{"formula": "PbCdSn2Sb4", "sg": "I-4", "case": "+1.6% biaxial strain in the (001) plane", "xc": "r2SCAN+rVV10", "density of states within about 0.2 eV of the Fermi energy [states/eV per atom]": 0.304, "strain energy E_s [meV per atom]": 1.426, "mean in-plane normal stress in the tension-positive convention [GPa]": 0.372}
{"formula": "Mn5Si", "sg": "Cmmm", "case": "at 8 GPa", "xc": "OFR2", "density of states within about 0.2 eV of the Fermi energy [states/eV per atom]": 1.083, "DOS spin polarization near E_F [%]": 35.66, "highest spin moment of any atom [μB]": 2.158}
{"formula": "CuTaGeSi", "sg": "P4/nmm, #129", "case": "same cell size and shape as HfCuGeSi", "xc": "MS-B86bl", "density of states within about 0.2 eV of the Fermi energy [states/eV per atom]": 0.238}
{"formula": "Ag5Pt", "sg": "Pmmm", "xc": "HSE06", "density of states within about 0.2 eV of the Fermi energy [states/eV per atom]": 0.223}
{"formula": "LaPdAuZn", "sg": "R3m", "case": "on the lattice of LaPdCuZn", "xc": "PBEsol", "density of states within about 0.2 eV of the Fermi energy [states/eV per atom]": 0.459, "mean Fermi velocity ⟨v_F⟩ [10⁵ m/s]": 5.865}
{"formula": "ReZrS2Te2", "sg": "P3m1, #156", "xc": "SCAN+rVV10", "density of states within about 0.2 eV of the Fermi energy [states/eV per atom]": 0.489}
{"formula": "Ga2NSb", "sg": "Pmc21, #26", "case": "uniaxially strained by +1.2% along [100]", "xc": "PBEsol", "density of states within about 0.2 eV of the Fermi energy [states/eV per atom]": 0.210, "strain energy E_s [meV per atom]": 0.619, "σ (uniaxial, tension positive) [GPa]": 0.878}
{"formula": "AlB2-type VB2", "xc": "LDA", "density of states within about 0.2 eV of the Fermi energy [states/eV per atom]": 0.387, "mean Fermi velocity ⟨v_F⟩ [10⁵ m/s]": 5.103}
{"formula": "GaIn2BSb2P2", "sg": "Pmm2, #25", "xc": "r2SCAN-L", "density of states within about 0.2 eV of the Fermi energy [states/eV per atom]": 0.146}
{"formula": "Ir5Mo", "sg": "Cmmm, #65", "case": "under an applied pressure of 8 GPa", "xc": "PBEsol", "density of states within about 0.2 eV of the Fermi energy [states/eV per atom]": 0.711}
{"formula": "InAuHf", "sg": "Cmcm, #63", "xc": "r2SCAN", "density of states within about 0.2 eV of the Fermi energy [states/eV per atom]": 0.368, "energy relative to the F-43m phase [meV per atom]": 134.4}
{"formula": "Sc3ZnN", "sg": "Pm-3m", "xc": "r2SCAN", "remark": "doubtful: the average over energy may be far from the value at the Fermi level itself, and can even change the other way", "density of states within about 0.2 eV of the Fermi energy [states/eV per atom]": 0.614}
{"formula": "AlGeS2", "sg": "R-3m", "xc": "HSE06", "density of states within about 0.2 eV of the Fermi energy [states/eV per atom]": 0.165, "mean Fermi velocity ⟨v_F⟩ [10⁵ m/s]": 8.432}
{"formula": "Al6CuIr", "sg": "P4/mmm, #123", "xc": "OFR2", "density of states within about 0.2 eV of the Fermi energy [states/eV per atom]": 0.364}
{"formula": "Mo2Nb3", "sg": "I4/mmm, #139", "xc": "r2SCAN", "density of states within about 0.2 eV of the Fermi energy [states/eV per atom]": 0.761, "direction-averaged ω_p [eV]": 7.438, "ω_p (basal plane) [eV]": 7.848, "intraband plasma frequency ω_p (E ∥ c) [eV]": 6.541, "ρ_0λ averaged over transport directions [10⁻¹⁶ Ω m²]": 7.018, "ρλ perpendicular to the c-axis [10⁻¹⁶ Ω m²]": 6.329}
{"formula": "RhAu", "sg": "P-6m2, #187", "xc": "r2SCAN+SOC", "density of states within about 0.2 eV of the Fermi energy [states/eV per atom]": 1.187, "highest spin moment of any atom [μB]": 0.928, "maximum on-site orbital magnetic moment (absolute value) [μB]": 0.046}
{"formula": "SnTaBa2O6", "sg": "P4/mmm, #123", "case": "+1.5% uniaxial deformation along [110], cell otherwise fixed", "xc": "PBEsol", "density of states within about 0.2 eV of the Fermi energy [states/eV per atom]": 0.096, "strain energy E_s [meV per atom]": 2.594, "σ (uniaxial, tension positive) [GPa]": 3.820}
{"formula": "AgAu5Cd2", "sg": "I4/mmm", "case": "on the lattice of AgAu5In2", "xc": "PBEsol", "density of states within about 0.2 eV of the Fermi energy [states/eV per atom]": 0.306}
{"formula": "Ru3As2", "sg": "P-3m1, #164", "case": "same cell size and shape as Ru3P2", "xc": "optB86b-vdW", "density of states within about 0.2 eV of the Fermi energy [states/eV per atom]": 0.540}
{"formula": "Hf2SnSb3", "sg": "P-4m2", "case": "+0.75% biaxial strain in the (100) plane", "xc": "WC", "density of states within about 0.2 eV of the Fermi energy [states/eV per atom]": 0.371}
{"formula": "TiV2SiC4", "sg": "P3m1, #156", "case": "uniaxially strained by +0.75% along [0001]", "xc": "WC", "density of states within about 0.2 eV of the Fermi energy [states/eV per atom]": 0.543, "strain energy E_s [meV per atom]": 0.445, "σ (uniaxial, tension positive) [GPa]": 1.709}
{"formula": "ZnNi2Sc3", "sg": "P4/mmm, #123", "xc": "r2SCAN", "remark": "doubtful", "density of states within about 0.2 eV of the Fermi energy [states/eV per atom]": 0.650}
{"formula": "Pt4Ti3", "sg": "I4/mmm, #139", "xc": "BEEF-vdW", "density of states within about 0.2 eV of the Fermi energy [states/eV per atom]": 0.862}
{"formula": "Au2MgBa", "sg": "R-3m, #166", "xc": "r2SCAN", "density of states within about 0.2 eV of the Fermi energy [states/eV per atom]": 0.489, "mean Fermi velocity ⟨v_F⟩ [10⁵ m/s]": 6.252}
{"formula": "CoZrGe2", "sg": "P4/nmm, #129", "xc": "LDA", "density of states within about 0.2 eV of the Fermi energy [states/eV per atom]": 0.547}
{"formula": "YTi2InC", "sg": "P4/mmm", "xc": "PBEsol", "density of states within about 0.2 eV of the Fermi energy [states/eV per atom]": 0.818, "VRH shear modulus G [GPa]": 85.57, "Young's modulus E in the Hill approximation [GPa]": 208.8, "C11 [GPa]": 264.5, "C12 [GPa]": 85.92, "C13 [GPa]": 40.49}
{"formula": "AlCoIrTi", "sg": "F-43m, #216", "case": "under an applied pressure of 4 GPa", "xc": "HSE06", "density of states within about 0.2 eV of the Fermi energy [states/eV per atom]": 0.202, "DOS spin polarization near E_F [%]": 100, "highest spin moment of any atom [μB]": 1.578}
{"formula": "ordered In0.25Ga0.75P0.5Sb0.5", "sg": "P3m1, #156", "case": "+3% biaxial strain in (0001), no Poisson relaxation", "xc": "HSE06", "density of states within about 0.2 eV of the Fermi energy [states/eV per atom]": 0.025, "strain energy E_s [meV per atom]": 21.02, "mean in-plane normal stress in the tension-positive convention [GPa]": 4.042}
{"formula": "NbRuPdCu", "sg": "Pmmm", "case": "on the lattice of NbRuNiCu", "xc": "AM05", "density of states within about 0.2 eV of the Fermi energy [states/eV per atom]": 0.265, "mean Fermi velocity ⟨v_F⟩ [10⁵ m/s]": 4.629}
{"formula": "Ni2Te", "sg": "Cmcm, #63", "case": "ε_biax = +0.5% in the (010) plane", "xc": "rMS-RPBEl", "density of states within about 0.2 eV of the Fermi energy [states/eV per atom]": 1.078}
{"formula": "Al2Zn2Sr", "sg": "I4/mmm, #139", "case": "same cell size and shape as LaZn2Al2", "xc": "PBEsol", "density of states within about 0.2 eV of the Fermi energy [states/eV per atom]": 0.354, "direction-averaged ω_p [eV]": 6.066, "ω_p (basal plane) [eV]": 6.173, "intraband plasma frequency ω_p (E ∥ c) [eV]": 5.846, "ρ_0λ averaged over transport directions [10⁻¹⁶ Ω m²]": 12.25, "ρλ perpendicular to the c-axis [10⁻¹⁶ Ω m²]": 11.73}
{"formula": "CuRhTi", "sg": "C2/c, #15", "xc": "r2SCAN+D3(BJ)-ATM", "density of states within about 0.2 eV of the Fermi energy [states/eV per atom]": 0.442}